Calculated properties

B1 indium nitride
functional: LDA
calculated electronic band gap: 0.00 eV
observed: InN (phase not stated): band gap 0.7 eV (298 K, low doping, approximate)

orthorhombic InAl5Sb6 [C222]
functional: GGA-PBEsol
volume: 30.1 Å³ per atom

CsCl-type RhIn [Pm-3m], -1% biaxial strain in the (001) plane
functional: BEEF-vdW
remark: without LO-TO splitting
highest-frequency Γ mode without LO–TO splitting: 165 cm-1

orthorhombic LaLu3O6 [Pmn21]
functional: GGA-PBEsol
static dielectric constant ε0: 26.1

tetragonal VPd2Pt [P4/mmm]
functional: SCAN
calculated electronic band gap: 0.00 eV

TiHf4AlC2 [P-6m2]
functional: HSE06
lowest zone-centre optic mode frequency (negative when imaginary): 52.39 cm-1

CaAg2GaGe [I4mm], on the lattice of SrAg2GaGe
functional: r²SCAN
lowest zone-centre optic mode frequency (negative when imaginary): 43.24 cm-1

TiSnO4 [I-4m2], 1 + 1 superlattice
functional: LAK
calculated electronic band gap: 2.89 eV

trigonal manganese ditelluride [P-3m1]
functional: rVV10+SOC
total magnetic moment per atom: 1.03 μ_B/atom

α-quartz germanium dioxide, +6.75% shear strain between [1-100] and [11-20]
functional: GGA-PBEsol
calculated Eg^dir: 3.342 eV
observed: unstrained GeO2 (hexagonal, quartz type, P3121): band gap 6.6 eV

tetragonal Lu4Ti2MgZnN2 [I4/mmm], on the lattice of Sc4Ti2MgZnN2
functional: HISS
D(E) averaged from about 0.2 eV below to about 0.2 eV above EF: 0.331 states/eV per atom

tetragonal SrGa3Al4 [P4/mmm]
functional: r²SCAN
D(E) averaged from about 0.2 eV below to about 0.2 eV above EF: 0.206 states/eV per atom